Sr₂La₂MgTi₃O₁₂ [P1, triclinic] | r²SCAN | enthalpy of formation: -3.5 eV per atom
B1 lithium bromide | r²SCAN+rVV10 | enthalpy of formation: -1.7 eV per atom; vs experiment: formation enthalpy -350.2 kJ/mol, or -1.815 eV/atom (298 K)
δ-hafnium(III) nitride | r²SCAN | enthalpy of formation: -1.9 eV per atom; vs experiment: formation enthalpy -88.2 kcal/mol (B1, 298 K)
LaAgZnAs2 [P2/m] | r²SCAN+rVV10 | enthalpy of formation: -0.8 eV per atom
Ba₂Cr₂Ti₄O₁₃ [C2/m, monoclinic] | r²SCAN+U | enthalpy of formation: -3.1 eV per atom
Sc₃Mg₂Pd₃ [P6₃/mcm, hexagonal] | r²SCAN | enthalpy of formation: -0.7 eV per atom
Ca₃SnTe₄ [R3̄m, rhombohedral] | r²SCAN+rVV10 | enthalpy of formation: -1.5 eV per atom
GeSeS [P2₁/c, monoclinic] | r²SCANh | enthalpy of formation: -0.4 eV per atom
Li₂FeSiS₄ [Pmn2₁, orthorhombic] | r²SCAN | enthalpy of formation: -1.0 eV per atom
Ti₃Zn₂Al₂ [Cmmm, orthorhombic] | r²SCAN | enthalpy of formation: -0.4 eV per atom
Ca₄MnFe₃O₁₀ [P2₁/c, monoclinic] | r²SCAN+U | enthalpy of formation: -2.5 eV per atom
ThB₂O₅ [C2/c, monoclinic] | r²SCAN | enthalpy of formation: -3.2 eV per atom